DFT results

Q: What does rev-vdW-DF2 give for the reaction Ir(hfac)(CO)* → Ir(hfac)* + CO* on Ir(100) (hfac: hexafluoroacetylacetonate) (remark: this method puts whole depositions too far uphill; a bond is so stretched that an adsorbate may be little more than its pieces)?
A: The ΔE of reaction with adsorbates at infinite separation is 0.02 eV.

Q: What does r²SCAN+rVV10//rev-vdW-DF2 give for the reaction CuCl* + H* → Cu* + HCl* on Al/Cu-terminated θ-CuAl2(101) (remark: this method puts whole depositions too far uphill)?
A: The ΔE of reaction with adsorbates at infinite separation is 1.69 eV.

Task: estimate the rev-vdW-DF2 result for AlH(CH3)2* → AlH(CH3)* + CH3* on Cp-precovered (3.0 nm⁻²) Al/Sc-terminated Al3Sc(111) (A = 2.03 nm²) (remark: this method puts whole depositions too far uphill; the surface itself rearranges; may include a further rebuilding of the surface).
Answer: ΔE of reaction with adsorbates at infinite separation -0.25 eV

Q: What does rev-vdW-DF2 give for the reaction CH3N(CH)CH3* → N(CH3)2* + CH* on Al-terminated D0₂₃-ZrAl3(110) (remark: not checked against measurements)?
A: The ΔE of reaction with adsorbates at infinite separation is -1.36 eV.

Q: What does RPBE//rev-vdW-DF2 give for the surface reaction CHCHCHCHCCH* + O* ⟶ CHCCHCHCCH* + OH* on the W(110) slab (remark: not checked against measurements)?
A: The ΔE of reaction with adsorbates at infinite separation is 0.07 eV.

Task: estimate the PBE0-D3(BJ) on r²SCAN+rVV10 geometries result for the reaction Si-C + HCl → Si-Cl + H-C of one molecule with one Si-C bond in hydrogenated amorphous silicon carbide (SiC:H) with 42% H (modelled as Si40C44H60) (at one 1.88 Å bond picked for a low transition state, with the attacked Si bonded to 3 C and 1 Si, and the leaving C to 2 H and 2 Si at angles of 111°, 111° and 112° to the bond) (remark: the same calculation in r2SCAN+rVV10 missed its lab check on reaction energies; the glass is a bond-switching model).
Answer: Δ_rE relative to the infinitely separated molecule and glass, negative if exoergic -0.68 eV

Q: What does RPBE//r²SCAN+rVV10 give for the reaction Si2H6(g) → SiH3* + SiH3* (dissociative adsorption; SiH3 goes to the Ga adatom and SiH3 to the N rest atom) at an adatom and the nearest rest atom (bare Ga and bare N) on clean GaN(000-1)-(2×2) with Ga adatoms (surface supercell of 1.05 nm²) (remark: not checked against measurements)?
A: The E_rxn at the most stable site found (product vs. separated reactants) is -2.51 eV.

Task: estimate the optB88-vdW//rev-vdW-DF2 result for the reaction CH3OH* → CH3O* + H* on Ru(0001) precovered with 11.8 F per nm² (1.02 nm² cell) (remark: not checked against measurements).
Answer: ΔE of reaction with adsorbates at infinite separation 0.98 eV

Task: estimate the RPBE//r²SCAN+rVV10 result for the etch step (*Si)SiF3 + F(g) → *Si• + SiF4(g) (F• breaking the last Si-Si back bond; once the site has reacted with 2 F2) on Si0.5Ge0.5(100)-(2×1), with one F on each dimer atom (initial bond lengths of one Si at the site: Si–F 1.56, 1.58 and 1.59 Å, Si–Si 2.34 Å, 1.22 nm² surface cell) (remark: not checked against measurements; one random arrangement of the alloy).
Answer: energy of the separated products relative to the separated reactants -4.94 eV

Task: estimate the rev-vdW-DF2 result for the decomposition of adsorbed SiBrI to adsorbed SiI and adsorbed Br on silicon-terminated HfSi(210) (indexed with b < c < a) (remark: not checked against measurements).
Answer: ΔE of reaction with adsorbates at infinite separation -0.18 eV

Task: estimate the RPBE//rev-vdW-DF2 result for the reaction CCHCHCHCC* → CCCHCHCC* + H* on Si/Ti-terminated C54-TiSi2(131) (axes a < b < c) (remark: not checked against measurements).
Answer: ΔE of reaction with adsorbates at infinite separation 0.36 eV

Task: estimate the RPBE//rev-vdW-DF2 result for the reaction MoCp2* + H* → Mo(Cp)* + CpH* on Mo/N-terminated β-Mo2N(001) (remark: this method puts whole depositions too far uphill; an adsorbate's ring lies on the surface, and has nearly left its metal).
Answer: ΔE of reaction with adsorbates at infinite separation -0.50 eV

Task: estimate the r²SCAN+rVV10//rev-vdW-DF2 result for the dissociation step H2(a) → 2 H(a) over Mo(321) with an acac surface density of 2.4 nm⁻² (1.67 nm² cell, acac: acetylacetonate) (remark: not checked against measurements; it may split as it lands).
Answer: ΔE of reaction with adsorbates at infinite separation -1.33 eV

Task: estimate the RPBE//r²SCAN+rVV10 result for the reaction H* + H* → H2(g) (recombinative desorption) at two top atoms that face each other across a trough (Al-H and N-H) on otherwise uncovered (10-10) surface of AlN (surface supercell of 1.23 nm²) (remark: not checked against measurements).
Answer: reaction energy to the separated products 1.11 eV, E_rxn, adsorbed final state, no desorption 1.05 eV and desorption energy of the gas-phase product 0.05 eV

Q: What does r²SCAN+rVV10//rev-vdW-DF2 give for the elementary step SiH3OC(CH3)(CHC(CH3)(O))(ads) → acac(ads) + SiH3(ads) on the Pt(111) surface (acac: acetylacetonate) (remark: not checked against measurements; a lower, chelated state may have been missed)?
A: The ΔE of reaction with adsorbates at infinite separation is -0.50 eV.

Task: estimate the r²SCAN on r²SCAN+rVV10 geometries result for the reaction Si-O + CH3OH → Si-OCH3 + H-O of one molecule with one Si-O bond in bridged organosilica glass (SiCOH) with 25% CH2 and 75% O bridges (simulated as Si32C16O48H32) (lowest obtained in a survey of bonds of the same type) (remark: the same calculation in r2SCAN+rVV10 missed its lab check on reaction energies; the glass is a bond-switching model).
Answer: Δ_rE relative to the infinitely separated molecule and glass, negative if exoergic 0.05 eV

Q: What does r²SCAN+rVV10 give for the reaction Si-O + HCl → Si-Cl + H-O of one molecule with one Si-O bond in SiO2 (amorphous, ordinary density, from bond switching) (one bond selected for low E_TS, r = 1.62 Å, CN(attacked Si) = 4 O, CN(leaving O) = 2 Si, θ(Si–O–Si) = 122°) (remark: this method missed its lab check on reaction energies; the glass is a bond-switching model; the attacked bond doesn't fully break)?
A: The Δ_rE relative to the infinitely separated molecule and glass, negative if exoergic is 0.16 eV.

Q: What does optB88-vdW//rev-vdW-DF2 give for the reaction HfHCpCl* → HfCpCl* + H* on Hf/N-terminated HfN(100) (remark: this method puts whole depositions too far uphill)?
A: The ΔE of reaction with adsorbates at infinite separation is 0.56 eV.

Task: estimate the r²SCAN on r²SCAN+rVV10 geometries result for the reaction Si-OH + CH3OH → Si-OCH3 + H2O of one molecule with one Si-OH bond in amorphous SiO2 with one OH group per six Si atoms (Si36O75H6 model) (lowest obtained in a survey of bonds of the same type) (remark: the same calculation in r2SCAN+rVV10 missed its lab check on reaction energies; the glass is a bond-switching model).
Answer: energy of reaction (referenced to the free gas and pristine glass, with the byproduct desorbed to the gas phase, negative when favorable) 0.00 eV

Task: estimate the RPBE//r²SCAN+rVV10 result for the etch step (*Si)(*SiH)SiBr2 + Br(g) → (*SiH)SiBr3 + *Si• (Br• breaking the Si-Si back bond; once the site has reacted with 1 HBr) on Si(110), with one H on each top Si atom (1.25 nm² cell) (remark: not checked against measurements; without the halogen atom's spin-orbit coupling).
Answer: reaction energy from the separated reactants to the product -2.63 eV

Task: estimate the rev-vdW-DF2 on r²SCAN+rVV10 geometries result for the reaction Ga-O + HBr → Ga-Br + H-O of one molecule with one Ga-O bond in InGaZnO4 with an amorphous structure (one reaction site chosen for a low transition state: 2 Å bond, attacked Ga 5-fold coordinated by O, leaving O linked to 2 Ga and 2 In, making angles of 93°, 100° and 121° with the bond) (remark: the same calculation in r2SCAN+rVV10 missed its lab check on reaction energies; a learned potential made the glass; other bonds change too; the search is unsure in glasses with a metal; the molecule falls apart with no barrier; the attacked bond doesn't fully break; includes a lasting rearrangement of the glass).
Answer: Δ_rE relative to the infinitely separated molecule and glass, negative if exoergic -0.29 eV

Task: estimate the HSE06-D3(BJ)//r²SCAN+rVV10 result for the etch step F(g) → F (on its neighbour Ge), with none of the surface's bonds parted (the first reaction of F• near the Ge-Ge back bond of (*Ge)2GeBr2; once the site has reacted with 1 Br2) on Ge(100)-(2×1), with one Br on each dimer atom (1.28 nm² cell) (remark: not checked against measurements; includes the strain of a crowded layer; its electronic state is in doubt; one ligand starts as a bridge to another atom).
Answer: reaction energy from the separated reactants to the product -2.28 eV

Q: What does rev-vdW-DF2 give for the loss of one H atom from adsorbed RuO3(OH) to the Al/Ru-terminated RuAl(110) surface, leaving RuO4* and H* (remark: this method puts whole depositions too far uphill)?
A: The ΔE of reaction with adsorbates at infinite separation is -0.68 eV.

Q: What does RPBE//r²SCAN+rVV10 give for the reaction N-H* + Sn(NMe2)4 → N-Sn(NMe2)3* + HNMe2 (first ligand exchange) on TiN(111) capped by a complete NH layer occupying the next N layer's sites (surface supercell of 0.93 nm²) (remark: not checked against measurements)?
A: The reaction energy with both reactants and products at infinite separation is 0.52 eV, the ΔE_rxn from the separated reactants to the adsorbed products, prior to desorption is 1.01 eV and the desorption energy of the gas-phase product is -0.49 eV.

Task: estimate the r²SCAN+rVV10//rev-vdW-DF2 result for the surface reaction SiHI2_ads → SiI2_ads + H_ads on tetragonal MoSi2(110) terminated by both Mo and Si atoms (remark: not checked against measurements).
Answer: ΔE of reaction with adsorbates at infinite separation 0.37 eV

Q: What does RPBE//rev-vdW-DF2 give for Si3H8* dissociation to SiH3SiH2SiH2* and H* on the Ni/Si-terminated NiSi(111) surface at a preadsorbed PF3 coverage of 2.6 nm⁻² (A = 1.16 nm²) (remark: not checked against measurements; an adsorbed state may be short-lived)?
A: The ΔE of reaction with adsorbates at infinite separation is -1.09 eV.

Task: estimate the rev-vdW-DF2 on r²SCAN+rVV10 geometries result for the reaction Hf-N + HCl → Hf-Cl + H-N of one molecule with one Hf-N bond in Hf2Si2O5N2 with an amorphous structure (mean from a sample of 3 typical bonds) (remark: the same calculation in r2SCAN+rVV10 missed its lab check on reaction energies; a learned potential made the glass; the search is unsure in glasses with a metal; many such bonds gave no path; at some sites the attacked bond doesn't fully break; at some sites it includes a lasting rearrangement of the glass).
Answer: Δ_rE relative to the infinitely separated molecule and glass, negative if exoergic 0.67 eV

Task: estimate the optB88-vdW//rev-vdW-DF2 result for bond scission SiH2Cl2* → SiHCl2* + H* on Ru/Si-terminated CsCl-structure RuSi(110) bearing 6.2 coadsorbed CO per nm² (A = 0.97 nm²) (remark: not checked against measurements).
Answer: ΔE of reaction with adsorbates at infinite separation -0.31 eV

Task: estimate the r²SCAN+rVV10//rev-vdW-DF2 result for the reaction Cu(acac)* + H* → Cu* + Hacac* on Al/Cu-terminated η2-CuAl(001) (axes b < c < a) (Hacac: acetylacetone (enol), acac: acetylacetonate) (remark: this method puts whole depositions too far uphill).
Answer: ΔE of reaction with adsorbates at infinite separation 0.43 eV

Q: What does rev-vdW-DF2 give for the reaction SiH4* → SiH3* + H* on Si-terminated NiSi2(111) precovered with 7.8 Cl per nm² (1.15 nm² cell) (remark: not checked against measurements; the surface itself rearranges; the layer rearranges into a higher form than its reference, and a lower one may exist)?
A: The ΔE of reaction with adsorbates at infinite separation is 1.01 eV.

Task: estimate the ωB97M-V//r²SCAN+rVV10 result for the ligand transfer F* + Sn(acac)2 → acac* + SnF(acac), which hands acac to a top Al atom (originally bonded to 6 F) on α-AlF3(01-12), six-coordinated site (cell area 1.92 nm²) (remark: not checked against measurements; the product has a lower form).
Answer: energy of the separated products relative to the separated reactants -1.01 eV and desorption energy of the volatile product 2.77 eV

Q: What does rev-vdW-DF2//r²SCAN+rVV10 give for the etch step (*Br)2(*O)2(*OH)Zn → the surface without it + ZnBr2(g) (ZnBr2 leaving; once the site has reacted with 2 HBr) on bare wz-ZnO(10-10) (cell area 1.34 nm²) (remark: not checked against measurements; it's only for a move to another site)?
A: The energy of reaction to the adsorbed products, desorption energy not included is 0.13 eV.